Crystal & Symmetry & Method & Result \\
\hline
GeO$_{4}$Si & Cmmm, no. 65 & PBEsol0 & calculated direct band gap 5.637 eV \\
Ge$_{4}$S$_{3}$SnTe$_{2}$ & R3m, no. 160 & r²SCAN & V/N 24.7 Å³/atom \\